{"formula": "Cs2SrMnBr6", "sg": "P-3m1", "xc": "PBEsol", "remark": "doubtful", "hole mass (harmonic mean over directions) [m_e]": 2.496}
{"formula": "CrP₂", "sg": "P6̄m2", "xc": "r2SCAN", "remark": "doubtful: the gap is so narrow that the bands may be inverted", "hole mass (harmonic mean over directions) [m_e]": 0.584}